Relaxed structures from a DFT study of one Ar atom in amorphous GeO2

They can include metastable forms, forms that only their symmetry keeps from distorting, and reference structures, such as a clean host or a free molecule. Many lattices were held, and may come from another functional. Learned potentials proposed many of the starting structures, and made any amorphous part.

A cell of the film with one added Ar (1 Ar, 36 Ge and 72 O atoms), relaxed in r2SCAN+rVV10:
109
Lattice="11.9924 -0.0531 -0.4534 -0.0619 13.0124 -0.0189 -0.4539 0.0146 11.75" pbc="T T T"
O 10.183 2.928 -0.344
Ge 7.838 6.168 -0.262
Ge 10.519 12.741 -0.319
Ge 1.099 11.5 0.084
O 6.142 6.476 0.184
O 6.063 2.427 0.358
Ge 11.747 3.289 0.39
O 4.661 12.876 0.527
O 11.716 0.784 0.587
O 11.629 5.061 0.611
O 9.121 12.615 0.717
O 8.746 5.453 1.023
O 4.458 10.103 1.01
Ge 8.372 11.042 0.962
Ge 5.184 11.584 1.584
Ge 10.365 5.698 1.664
Ge 5.503 3.14 1.842
O 4.115 4.256 1.766
O 9.566 10.09 1.817
O 1.26 11.75 1.818
O 6.894 11.31 1.852
O 10.523 7.411 1.977
O 2.502 1.196 2.095
Ge 0.919 0.415 2.271
Ar 1.368 8.617 2.326
O 6.831 4.129 2.425
O 0.017 2.79 2.524
Ge 9.521 8.618 2.758
O 7.804 8.259 2.901
O 5.099 1.895 3.044
O 4.457 12.115 3.086
Ge 3.807 0.722 3.212
O 10.445 4.825 3.198
Ge 3.677 4.766 3.39
Ge 11.19 3.257 3.536
O 3.052 6.393 3.586
O 0.357 0.442 3.929
O 2.585 3.533 3.987
O 5.249 8.059 3.979
O 9.883 2.204 4.077
Ge 6.735 4.602 4.123
O 10.219 8.981 4.316
Ge 6.935 7.776 4.355
O 5.037 4.728 4.51
O 7.489 6.112 4.602
O 3.078 0.624 4.822
Ge 3.826 7.416 4.803
O 1.516 11.12 4.784
O 7.403 3.248 4.965
Ge 1.458 12.839 5.088
O 2.592 8.568 5.269
O 0.236 3.242 5.403
Ge 9.021 2.832 5.464
Ge 1.925 3.637 5.601
Ge 10.977 8.34 5.743
O 7.376 8.766 5.74
O -0.172 6.868 5.978
Ge 1.772 9.915 6.026
O 9.901 4.22 6.117
O 2.107 5.295 6.116
O 4.442 6.678 6.287
O 0.987 0.315 6.696
O 0.212 9.52 6.728
O 8.612 1.741 6.778
O 2.662 2.685 6.854
O 9.821 8.05 7.024
Ge 0.994 6.203 7.107
O 5.847 1.448 7.321
Ge 8.098 8.275 7.261
O 2.591 10.781 7.301
O 6.989 4.112 7.484
Ge 2.002 1.314 7.726
Ge 7.263 2.381 7.735
Ge 10.544 4.426 7.743
O 7.165 6.898 7.842
Ge 3.849 7.263 7.824
O 4.545 8.876 7.841
O 2.073 7.319 7.949
O 5.302 11.615 7.854
O 0.165 5.147 8.237
Ge 5.063 0.267 8.343
Ge 4.017 10.477 8.267
O 3.325 0.377 8.367
Ge 7.683 5.362 8.499
O 10.583 2.922 8.631
O 9.436 5.475 8.602
O 7.938 9.445 8.56
O 1.044 1.874 9.063
O 4.508 6.379 9.201
O 7.804 2.329 9.408
Ge 9.5 2.228 9.813
O 9.893 0.525 9.912
O 5.635 0.6 9.966
O 3.692 10.764 9.961
O 7.155 5.092 10.139
Ge 7.431 9.055 10.191
O 5.707 8.792 10.322
Ge 1.509 1.647 10.741
Ge 4.788 7.324 10.671
O 3.203 2.091 10.855
O 8.215 7.657 10.941
O 1.292 12.932 10.998
O 3.235 8.007 11.104
O 7.728 10.534 11.055
O 10.913 11.265 11.058
Ge 4.66 1.223 11.265
Ge 3.133 9.754 11.283
O 1.409 10.043 11.344
O 0.684 2.937 11.615

A cell of the film with one added Ar (1 Ar, 36 Ge and 72 O atoms), relaxed in r2SCAN+rVV10:
109
Lattice="11.9924 -0.0531 -0.4534 -0.0619 13.0124 -0.0189 -0.4539 0.0146 11.75" pbc="T T T"
O 10.161 2.943 -0.324
Ge 7.829 6.199 -0.254
Ge 10.505 12.756 -0.305
Ge 1.086 11.516 0.087
O 6.132 6.499 0.195
O 6.044 2.446 0.368
Ge 11.725 3.307 0.407
O 4.64 12.896 0.544
O 11.704 0.795 0.602
O 11.608 5.078 0.627
O 9.107 12.635 0.733
O 8.728 5.478 1.034
O 4.424 10.124 1.036
Ge 8.355 11.064 0.975
Ge 5.162 11.603 1.602
Ge 10.345 5.716 1.681
Ge 5.487 3.164 1.85
O 4.1 4.281 1.772
O 9.548 10.11 1.829
O 1.263 11.765 1.82
O 6.873 11.324 1.86
O 10.505 7.429 1.992
O 2.487 1.217 2.11
Ge 0.91 0.424 2.282
O 6.815 4.153 2.435
Ar 1.317 8.69 2.381
O -0.006 2.804 2.538
Ge 9.504 8.639 2.771
O 7.787 8.279 2.91
O 5.083 1.922 3.055
O 4.445 12.14 3.106
Ge 3.793 0.748 3.225
O 10.42 4.839 3.212
Ge 3.659 4.788 3.396
Ge 11.165 3.27 3.549
O 3.037 6.417 3.593
O 0.345 0.441 3.94
O 2.564 3.555 3.989
O 5.23 8.083 3.992
O 9.859 2.213 4.087
Ge 6.716 4.626 4.132
O 10.201 9.002 4.328
Ge 6.917 7.801 4.364
O 5.017 4.749 4.518
O 7.468 6.136 4.615
O 3.065 0.654 4.836
Ge 3.812 7.433 4.816
O 1.528 11.139 4.808
O 7.38 3.27 4.975
Ge 1.451 12.857 5.104
O 2.581 8.582 5.301
O 0.217 3.249 5.411
Ge 8.996 2.842 5.472
Ge 1.905 3.655 5.603
O 7.358 8.794 5.747
Ge 10.962 8.362 5.755
O -0.189 6.89 5.991
O 9.885 4.226 6.12
O 2.086 5.316 6.109
Ge 1.763 9.933 6.055
O 4.429 6.693 6.298
O 0.973 0.34 6.708
O 0.193 9.545 6.737
O 8.586 1.757 6.79
O 2.645 2.713 6.862
O 9.802 8.076 7.033
Ge 0.981 6.22 7.113
O 5.824 1.478 7.338
Ge 8.08 8.302 7.268
O 2.564 10.79 7.347
O 6.976 4.137 7.496
Ge 1.982 1.345 7.737
Ge 10.53 4.437 7.745
Ge 7.243 2.406 7.751
O 7.149 6.923 7.849
Ge 3.836 7.281 7.834
O 4.532 8.895 7.853
O 5.28 11.641 7.861
O 2.06 7.33 7.962
O 0.152 5.155 8.235
Ge 4.008 10.495 8.289
Ge 5.041 0.292 8.355
O 3.303 0.408 8.381
Ge 7.676 5.389 8.505
O 10.558 2.942 8.647
O 9.429 5.503 8.594
O 7.917 9.473 8.566
O 1.027 1.909 9.074
O 4.498 6.398 9.211
O 7.782 2.349 9.423
Ge 9.478 2.248 9.832
O 9.875 0.545 9.929
O 5.613 0.615 9.981
O 3.697 10.784 9.986
O 7.151 5.122 10.146
Ge 7.416 9.084 10.2
O 5.693 8.814 10.334
Ge 4.778 7.343 10.681
Ge 1.487 1.667 10.752
O 3.18 2.108 10.875
O 8.205 7.687 10.949
O 1.264 12.95 10.993
O 3.224 8.024 11.115
O 7.713 10.562 11.065
O 10.898 11.279 11.074
Ge 4.639 1.241 11.28
Ge 3.119 9.771 11.298
O 1.394 10.059 11.342
O 0.659 2.954 11.629

A cell of the film with one added Ar (1 Ar, 36 Ge and 72 O atoms), relaxed in r2SCAN+rVV10:
109
Lattice="11.9924 -0.0531 -0.4534 -0.0619 13.0124 -0.0189 -0.4539 0.0146 11.75" pbc="T T T"
O 10.196 2.912 -0.364
Ge 7.882 6.176 -0.287
Ge 10.533 12.727 -0.336
O 6.18 6.473 0.145
Ge 1.105 11.459 0.1
O 6.073 2.414 0.345
Ge 11.76 3.268 0.373
O 4.682 12.853 0.514
O 11.732 0.765 0.573
O 11.654 5.043 0.576
O 9.136 12.609 0.704
Ge 8.387 11.037 0.948
O 8.782 5.486 1.018
O 4.492 10.078 0.988
Ge 10.415 5.71 1.638
Ge 5.2 11.563 1.574
O 4.123 4.24 1.74
Ge 5.513 3.127 1.828
O 9.583 10.086 1.8
O 6.911 11.293 1.846
O 1.246 11.717 1.835
O 10.603 7.427 1.933
O 2.512 1.163 2.079
Ge 0.926 0.392 2.266
O 6.84 4.12 2.408
O 0.018 2.779 2.508
Ge 9.565 8.604 2.725
O 7.853 8.218 2.871
O 5.109 1.879 3.028
O 4.469 12.095 3.074
Ge 3.819 0.704 3.199
O 10.488 4.847 3.178
Ge 3.675 4.764 3.357
Ge 11.195 3.261 3.517
O 3.062 6.4 3.532
O 0.365 0.45 3.923
O 5.279 8.048 3.934
O 9.873 2.216 4.037
O 2.585 3.527 3.956
Ge 6.733 4.593 4.105
Ge 6.964 7.762 4.323
O 10.257 8.95 4.287
O 5.032 4.724 4.481
O 7.494 6.096 4.594
Ge 3.841 7.422 4.748
O 3.089 0.616 4.81
O 1.507 11.122 4.76
O 7.391 3.234 4.951
Ge 1.464 12.836 5.079
O 2.598 8.579 5.178
Ge 9.016 2.822 5.436
O 0.241 3.226 5.383
Ar 9.765 11.959 5.432
Ge 1.932 3.622 5.574
Ge 11.004 8.332 5.727
O 7.397 8.762 5.704
O -0.166 6.846 5.98
Ge 1.794 9.909 5.986
O 9.911 4.203 6.084
O 2.125 5.284 6.075
O 4.453 6.688 6.238
O 0.995 0.309 6.687
O 0.249 9.5 6.709
O 8.615 1.736 6.756
O 2.659 2.682 6.844
O 9.841 8.077 7.009
Ge 1.02 6.18 7.086
Ge 8.116 8.288 7.233
O 2.626 10.782 7.247
O 5.855 1.445 7.311
O 7.016 4.115 7.471
Ge 2.01 1.306 7.718
Ge 7.272 2.381 7.72
Ge 10.57 4.404 7.706
O 7.196 6.904 7.821
Ge 3.874 7.254 7.786
O 4.558 8.871 7.811
O 2.099 7.304 7.916
O 5.317 11.602 7.867
O 0.202 5.099 8.201
Ge 5.076 0.26 8.334
O 3.338 0.369 8.348
Ge 4.022 10.465 8.251
Ge 7.727 5.368 8.472
O 7.946 9.462 8.528
O 10.589 2.905 8.604
O 9.481 5.482 8.553
O 1.047 1.832 9.064
O 4.547 6.373 9.159
O 7.815 2.313 9.39
Ge 9.512 2.214 9.793
O 9.911 0.512 9.895
O 3.637 10.734 9.937
O 5.649 0.59 9.957
O 7.222 5.09 10.119
Ge 7.449 9.067 10.162
O 5.723 8.799 10.289
Ge 4.823 7.318 10.633
Ge 1.519 1.601 10.74
O 3.209 2.059 10.846
O 8.242 7.672 10.907
O 7.739 10.542 11.036
O 10.922 11.246 11.044
O 1.313 12.884 11.007
O 3.263 7.976 11.078
Ge 4.673 1.206 11.258
Ge 3.139 9.719 11.28
O 1.415 9.978 11.428
O 0.697 2.902 11.604

A cell of the film (36 Ge and 72 O atoms), relaxed in r2SCAN+rVV10:
108
Lattice="11.9924 -0.0531 -0.4534 -0.0619 13.0124 -0.0189 -0.4539 0.0146 11.75" pbc="T T T"
O 10.187 2.927 -0.346
Ge 7.856 6.195 -0.262
Ge 10.527 12.739 -0.325
Ge 1.097 11.475 0.143
O 6.157 6.492 0.178
O 6.061 2.433 0.36
Ge 11.751 3.278 0.393
O 4.679 12.866 0.536
O 11.718 0.783 0.587
O 11.645 5.051 0.607
O 9.128 12.616 0.711
O 8.769 5.493 1.028
O 4.508 10.086 1.008
Ge 8.377 11.045 0.956
Ge 5.202 11.577 1.596
Ge 10.396 5.712 1.663
Ge 5.497 3.144 1.843
O 4.105 4.253 1.763
O 9.575 10.079 1.789
O 6.914 11.315 1.872
O 1.216 11.743 1.877
O 10.587 7.423 1.983
O 2.494 1.181 2.097
Ge 0.901 0.424 2.296
O 6.825 4.139 2.419
O 0.013 2.78 2.529
Ge 9.546 8.617 2.744
O 7.831 8.241 2.887
O 5.093 1.893 3.039
O 4.459 12.109 3.091
Ge 3.804 0.716 3.211
O 10.457 4.833 3.194
Ge 3.663 4.773 3.382
Ge 11.186 3.259 3.539
O 3.043 6.405 3.562
O 0.349 0.469 3.956
O 2.579 3.535 3.99
O 5.257 8.06 3.954
O 9.87 2.215 4.073
Ge 6.727 4.611 4.117
Ge 6.944 7.781 4.339
O 10.225 8.993 4.308
O 5.026 4.739 4.498
O 7.484 6.116 4.605
O 3.077 0.627 4.823
Ge 3.824 7.431 4.774
O 1.503 11.13 4.783
O 7.389 3.257 4.965
Ge 1.457 12.844 5.099
O 2.582 8.589 5.202
O 0.229 3.244 5.408
Ge 9.007 2.839 5.461
Ge 1.921 3.631 5.606
Ge 10.98 8.343 5.733
O 7.376 8.774 5.725
O -0.176 6.865 5.97
Ge 1.776 9.916 6.012
O 9.89 4.226 6.111
O 2.11 5.29 6.114
O 4.435 6.696 6.262
O 0.986 0.307 6.709
O 0.222 9.512 6.723
O 8.602 1.749 6.776
O 2.64 2.684 6.874
O 9.82 8.06 7.013
Ge 0.993 6.202 7.098
Ge 8.097 8.287 7.248
O 5.846 1.443 7.332
O 2.603 10.785 7.279
O 6.984 4.116 7.495
Ge 1.994 1.304 7.745
Ge 7.258 2.385 7.744
Ge 10.541 4.432 7.735
O 7.166 6.907 7.83
Ge 3.85 7.264 7.808
O 4.539 8.879 7.831
O 2.074 7.327 7.926
O 5.301 11.604 7.897
O 0.164 5.147 8.229
Ge 4.003 10.472 8.28
Ge 5.064 0.264 8.359
O 3.326 0.372 8.375
Ge 7.686 5.375 8.495
O 7.937 9.458 8.546
O 10.581 2.929 8.625
O 9.439 5.489 8.591
O 1.031 1.825 9.094
O 4.511 6.379 9.185
O 7.807 2.328 9.412
Ge 9.506 2.228 9.811
O 9.908 0.526 9.907
O 5.643 0.602 9.978
O 3.613 10.739 9.964
O 7.17 5.116 10.141
Ge 7.425 9.074 10.178
O 5.701 8.798 10.296
Ge 4.798 7.322 10.658
Ge 1.51 1.608 10.77
O 3.2 2.069 10.865
O 8.221 7.688 10.937
O 7.703 10.555 11.046
O 1.315 12.891 11.046
O 3.243 7.986 11.112
O 10.919 11.259 11.063
Ge 4.665 1.219 11.277
Ge 3.129 9.729 11.315
O 1.41 9.991 11.49
O 0.689 2.915 11.625

A cell of the film with one added Ar (1 Ar, 36 Ge and 72 O atoms), relaxed in r2SCAN+rVV10:
109
Lattice="11.8712 0.3366 -0.1429 0.3368 11.5012 -0.1644 -0.1429 -0.1642 11.8324" pbc="T T T"
Ge 5.834 9.546 -0.175
O 8.316 4.365 -0.098
O 2.389 9.635 -0.07
O 5.655 3.454 0.153
Ge 3.209 8.111 0.176
O 10.56 2.693 0.4
O 3.2 2.077 0.488
Ge 8.97 5.816 0.7
O 4.839 8.432 0.736
O 7.332 9.739 0.669
O 7.849 1.81 1.014
Ge 12.008 11.257 1
O 1.164 3.54 1.327
O 2.449 7.148 1.408
Ge 6.542 2.864 1.51
Ge 11.32 3.816 1.547
O 7.648 6.614 1.533
O 10.375 11.629 1.469
O 10.343 5.263 1.693
O 1.002 0.587 1.752
Ge 1.998 2.017 1.761
O 4.807 5.686 1.987
O 0.305 9.449 2.116
O 9.372 8.77 2.238
Ge 8.703 0.968 2.302
Ge 7.861 9.654 2.34
O 5.463 1.869 2.46
O 7.156 4.121 2.574
Ge 6.485 5.725 2.564
Ge 3.459 6.578 2.723
O 8.045 11.285 2.923
Ge 10.924 9.081 2.999
O 11.597 3.066 3.121
O 2.782 1.879 3.327
O 11.467 7.441 3.316
O 6.693 9.182 3.532
O 8.987 2.085 3.604
O 4.149 7.96 3.555
O 2.207 5.758 3.678
Ge 4.42 2.289 3.787
O 4.417 4.011 4.226
O 6.532 6.439 4.164
Ge 10.423 2.739 4.345
Ge 5.72 8.004 4.33
Ge 0.97 6.741 4.462
O 10.611 10.011 4.475
O 1.685 8.313 4.851
O 9.895 4.262 5.04
O 5.03 1.498 5.245
O 7.118 3.506 5.547
O 11.067 1.671 5.578
Ge 3.837 4.476 5.826
O 3.856 6.221 5.833
O 0.257 6.022 5.904
O 5.492 8.45 6.013
O 2.182 3.989 6.069
Ge 8.619 4.095 6.227
Ge 10.414 9.786 6.21
O 2.305 10.72 6.335
Ge 5.937 2.501 6.39
Ge 1.717 9.076 6.415
O 9.305 8.452 6.564
O 8.344 5.694 6.849
O 11.969 9.424 6.947
O 9.798 11.31 6.868
Ge 1.066 4.939 7.02
Ge 4.357 7.473 6.95
Ge 10.188 1.418 7.095
O 4.795 3.677 7.06
O 9.078 2.78 7.339
O 2.924 8.337 7.495
O 6.661 1.444 7.575
Ge 9.08 7.076 7.636
O 2.106 1.626 7.726
O 0.056 3.731 7.773
Ge 2.845 11.441 7.842
O 1.93 5.891 8.22
O 5.181 6.655 8.238
O 4.496 10.95 8.247
O 11.298 1.474 8.453
O 10.571 6.662 8.482
Ge 0.734 2.314 8.596
O 7.947 7.368 8.928
Ge 7.077 1.898 9.232
O 1.935 11.004 9.302
O 6.475 3.553 9.357
Ge 6.311 7.157 9.468
O 0.747 8.346 9.564
Ge 1.543 6.769 9.683
O 3.971 1.714 9.774
Ar 9.23 9.986 9.815
Ge 4.73 0.151 9.941
O 8.702 1.893 9.928
O 10.332 4.214 9.95
O 5.929 8.761 10.035
O 6.436 0.507 10.083
Ge 10.648 5.937 10.094
O 1.277 2.745 10.21
O 3.685 4.302 10.424
Ge 1.22 9.83 10.367
O 3.08 7.077 10.478
Ge 5.455 4.321 10.573
O 0.458 5.809 10.69
O 6.095 5.952 10.735
Ge 2.946 2.724 10.77
Ge 9.361 3.135 10.952
O 11.767 10.926 11.085
O 9.558 6.665 11.287
O 4.755 10.823 11.29

A cell of the film with one added Ar (1 Ar, 36 Ge and 72 O atoms), relaxed in r2SCAN+rVV10:
109
Lattice="11.8712 0.3366 -0.1429 0.3368 11.5012 -0.1644 -0.1429 -0.1642 11.8324" pbc="T T T"
O 8.304 4.338 -0.13
Ge 5.825 9.538 -0.144
O 2.372 9.64 -0.065
O 5.697 3.418 0.088
Ge 3.188 8.114 0.191
O 10.547 2.687 0.35
O 3.219 2.215 0.508
Ge 8.932 5.798 0.676
O 4.823 8.417 0.75
O 7.343 9.668 0.675
O 7.845 1.769 1.044
Ge 12.013 11.301 1.018
O 1.092 3.6 1.326
O 2.454 7.145 1.436
Ge 6.529 2.837 1.483
Ge 11.253 3.806 1.53
O 7.628 6.599 1.533
O 1.063 0.626 1.609
Ge 1.976 2.106 1.733
O 10.283 5.252 1.696
O 10.454 11.722 1.656
O 4.818 5.631 1.965
O 0.359 9.498 2.133
O 9.436 8.795 2.2
Ge 7.889 9.602 2.342
Ge 8.668 0.958 2.37
O 5.41 1.893 2.437
O 7.172 4.086 2.541
Ge 6.488 5.682 2.569
Ge 3.479 6.524 2.718
Ar 3.942 10.696 2.927
O 8.005 11.241 2.922
Ge 10.972 9.114 2.995
O 11.498 2.996 3.077
O 2.713 2.069 3.326
O 11.51 7.471 3.302
O 4.206 7.861 3.582
O 6.786 9.072 3.568
O 8.892 2.047 3.712
O 2.219 5.733 3.685
Ge 4.385 2.345 3.771
O 6.558 6.352 4.187
O 4.448 4.055 4.254
Ge 10.366 2.727 4.354
Ge 5.771 7.928 4.361
Ge 1.002 6.751 4.455
O 10.63 10.036 4.47
O 1.734 8.316 4.852
O 9.873 4.267 5.048
O 4.998 1.522 5.213
O 11.063 1.683 5.582
O 7.094 3.535 5.565
Ge 3.836 4.479 5.855
O 0.267 6.033 5.888
O 3.83 6.222 5.881
O 5.525 8.415 6.028
O 2.182 3.986 6.085
Ge 8.602 4.101 6.246
Ge 10.434 9.784 6.199
Ge 5.92 2.496 6.375
Ge 1.734 9.069 6.422
O 2.288 10.725 6.363
O 9.328 8.439 6.514
O 8.33 5.682 6.926
O 11.98 9.384 6.935
O 9.834 11.296 6.903
Ge 1.063 4.955 7.016
Ge 4.367 7.473 6.977
Ge 10.195 1.42 7.103
O 4.782 3.656 7.081
O 9.056 2.76 7.331
O 6.642 1.408 7.535
O 2.942 8.352 7.515
Ge 9.078 7.105 7.63
O 2.11 1.623 7.743
O 0.051 3.745 7.765
Ge 2.817 11.434 7.884
O 1.911 5.909 8.225
O 5.201 6.654 8.257
O 4.457 10.914 8.294
O 11.3 1.505 8.464
O 10.562 6.682 8.482
Ge 0.742 2.34 8.595
O 7.944 7.544 8.883
Ge 7.083 1.858 9.187
O 6.516 3.528 9.307
O 1.88 11.017 9.333
Ge 6.34 7.193 9.465
O 0.723 8.35 9.573
Ge 1.52 6.775 9.694
O 3.983 1.695 9.787
O 8.701 1.854 9.903
O 10.312 4.21 9.903
Ge 4.734 0.13 9.962
O 6.45 0.464 10.043
Ge 10.631 5.93 10.081
O 5.879 8.765 10.056
O 1.313 2.797 10.194
O 3.753 4.321 10.362
Ge 1.171 9.832 10.395
Ge 5.521 4.319 10.527
O 3.053 7.068 10.5
Ge 2.987 2.766 10.745
O 0.434 5.807 10.696
O 6.191 5.94 10.699
Ge 9.349 3.122 10.901
O 11.682 10.872 11.117
O 9.517 6.643 11.258
O 4.785 10.846 11.344

A cell of the film with one added Ar (1 Ar, 36 Ge and 72 O atoms), relaxed in r2SCAN+rVV10:
109
Lattice="11.8712 0.3366 -0.1429 0.3368 11.5012 -0.1644 -0.1429 -0.1642 11.8324" pbc="T T T"
O 8.338 4.366 -0.106
O 2.358 9.626 -0.076
O 5.714 3.462 0.129
Ge 3.205 8.112 0.147
O 10.591 2.681 0.352
O 3.246 2.202 0.537
O 7.39 9.626 0.529
Ge 8.991 5.804 0.718
O 4.831 8.439 0.712
Ge 12.007 11.261 1.009
O 7.903 1.838 1.057
O 2.45 7.101 1.345
O 1.135 3.544 1.425
Ge 6.561 2.869 1.509
O 7.665 6.607 1.543
O 1.074 0.572 1.568
Ge 11.284 3.759 1.575
O 10.322 5.214 1.744
O 10.457 11.712 1.652
Ge 2.008 2.025 1.763
O 4.82 5.666 1.956
O 0.334 9.47 2.144
O 9.415 8.777 2.207
Ge 7.863 9.58 2.22
Ge 8.671 0.945 2.365
O 5.469 1.881 2.452
O 7.175 4.118 2.582
Ge 6.491 5.716 2.561
Ge 3.443 6.537 2.673
O 7.949 11.218 2.8
Ge 10.939 9.116 3.017
O 11.477 2.897 3.099
O 2.785 1.831 3.328
O 11.47 7.472 3.331
O 6.602 9.051 3.281
O 4.1 7.919 3.524
O 2.183 5.747 3.645
O 8.877 1.949 3.779
Ge 4.415 2.292 3.774
O 4.384 4.017 4.201
O 6.5 6.408 4.17
Ge 5.684 7.975 4.265
Ge 10.352 2.666 4.389
Ge 0.984 6.758 4.457
O 10.593 10.044 4.491
O 1.711 8.324 4.846
O 9.873 4.227 5.045
O 5.027 1.534 5.246
O 11.071 1.661 5.636
O 7.092 3.572 5.589
Ar 7.287 10.679 5.742
Ge 3.794 4.475 5.8
O 3.795 6.219 5.825
O 0.255 6.034 5.891
O 5.459 8.44 5.941
O 2.143 3.975 6.039
Ge 10.454 9.783 6.229
Ge 8.618 4.098 6.263
Ge 5.911 2.549 6.402
Ge 1.75 9.075 6.416
O 2.294 10.734 6.366
O 9.365 8.427 6.548
O 8.376 5.681 6.941
Ge 4.365 7.457 6.922
O 12.005 9.371 6.94
Ge 1.057 4.948 7.005
O 9.908 11.278 7.005
O 4.742 3.702 7.056
Ge 10.212 1.42 7.166
O 9.053 2.752 7.348
O 2.959 8.342 7.498
O 6.61 1.492 7.596
Ge 9.112 7.098 7.665
O 2.087 1.641 7.771
O 0.053 3.758 7.794
Ge 2.807 11.451 7.887
O 1.941 5.893 8.197
O 5.257 6.641 8.166
O 4.46 10.971 8.286
O 11.292 1.542 8.542
O 10.596 6.685 8.516
Ge 0.739 2.364 8.647
O 7.97 7.519 8.918
Ge 7.069 1.923 9.24
O 6.498 3.591 9.345
O 1.875 11.003 9.33
Ge 6.333 7.199 9.423
O 0.723 8.328 9.559
Ge 1.552 6.768 9.662
O 3.981 1.745 9.804
O 8.695 1.893 9.929
O 10.338 4.218 9.925
Ge 4.727 0.177 9.962
O 5.831 8.777 9.969
O 6.44 0.516 10.079
Ge 10.682 5.931 10.111
O 1.31 2.812 10.246
O 3.734 4.356 10.434
O 3.093 7.104 10.433
Ge 1.161 9.812 10.381
Ge 5.503 4.367 10.573
O 0.498 5.788 10.686
O 6.152 5.998 10.705
Ge 2.985 2.788 10.793
Ge 9.376 3.137 10.931
O 11.662 10.83 11.109
O 9.604 6.649 11.319
O 4.775 10.847 11.318
Ge 5.686 9.372 11.614

A cell of the film with one added Ar (1 Ar, 36 Ge and 72 O atoms), relaxed in r2SCAN+rVV10:
109
Lattice="11.8712 0.3366 -0.1429 0.3368 11.5012 -0.1644 -0.1429 -0.1642 11.8324" pbc="T T T"
Ge 5.832 9.549 -0.186
O 8.332 4.369 -0.105
O 2.357 9.628 -0.094
O 5.715 3.442 0.111
Ge 3.201 8.115 0.135
O 10.579 2.679 0.356
O 3.24 2.191 0.528
O 7.349 9.682 0.638
Ge 8.988 5.803 0.721
O 4.822 8.441 0.717
Ge 12.004 11.254 1.001
O 7.897 1.815 1.06
O 2.443 7.096 1.327
O 1.143 3.541 1.394
Ge 6.555 2.852 1.497
O 7.66 6.602 1.549
O 1.072 0.566 1.554
Ge 11.293 3.764 1.561
O 10.32 5.21 1.744
O 10.463 11.71 1.663
Ge 2.006 2.019 1.758
O 4.81 5.65 1.94
O 0.333 9.453 2.121
O 9.398 8.784 2.228
Ge 7.86 9.618 2.315
Ge 8.689 0.962 2.381
O 5.458 1.863 2.431
O 7.157 4.104 2.573
Ge 6.478 5.704 2.554
Ge 3.443 6.54 2.651
O 8 11.251 2.902
Ge 10.943 9.103 3.003
O 11.524 2.915 3.089
O 2.782 1.819 3.323
O 11.483 7.463 3.32
O 4.121 7.939 3.462
O 6.689 9.135 3.498
O 2.198 5.754 3.644
O 8.913 2.015 3.753
Ge 4.417 2.272 3.764
O 4.382 3.999 4.191
O 6.479 6.412 4.154
Ge 5.669 7.983 4.273
Ge 10.399 2.688 4.379
Ge 0.993 6.758 4.456
O 10.629 10.035 4.478
O 1.725 8.321 4.85
O 9.912 4.245 5.04
O 5.062 1.512 5.223
O 11.101 1.665 5.62
O 7.101 3.581 5.559
Ge 3.79 4.464 5.786
O 3.801 6.209 5.828
O 0.27 6.044 5.898
O 5.391 8.452 5.932
O 2.137 3.968 6.028
Ge 8.631 4.099 6.231
Ge 10.464 9.775 6.21
Ge 5.927 2.549 6.373
Ge 1.756 9.076 6.418
O 2.329 10.725 6.36
O 9.418 8.382 6.517
O 8.381 5.68 6.909
Ge 4.349 7.448 6.937
O 12.013 9.416 6.949
O 9.868 11.286 6.918
O 4.746 3.686 7.033
Ge 1.057 4.938 7.004
Ge 10.207 1.414 7.129
O 9.063 2.755 7.315
O 2.933 8.318 7.516
Ar 7.178 10.113 7.472
O 6.634 1.507 7.576
Ge 9.13 7.075 7.655
O 2.066 1.635 7.766
O 0.043 3.749 7.781
Ge 2.79 11.449 7.894
O 1.948 5.862 8.206
O 5.269 6.665 8.181
O 4.429 10.961 8.329
O 11.269 1.526 8.521
O 10.613 6.666 8.511
Ge 0.715 2.353 8.642
O 8.007 7.444 8.945
Ge 7.052 1.949 9.229
O 6.469 3.612 9.33
O 1.826 10.998 9.313
Ge 6.354 7.197 9.444
O 0.709 8.308 9.559
Ge 1.554 6.756 9.659
O 3.945 1.754 9.795
O 8.68 1.913 9.914
O 10.34 4.217 9.932
Ge 4.706 0.196 9.985
O 5.903 8.78 10.017
O 6.411 0.569 10.101
Ge 10.687 5.929 10.116
O 1.283 2.806 10.242
O 3.098 7.111 10.42
Ge 1.142 9.799 10.372
O 3.71 4.363 10.45
Ge 5.481 4.371 10.575
O 0.504 5.78 10.693
O 6.132 5.998 10.723
Ge 2.957 2.794 10.793
Ge 9.369 3.14 10.931
O 11.647 10.816 11.105
O 9.611 6.649 11.327
O 4.772 10.852 11.334
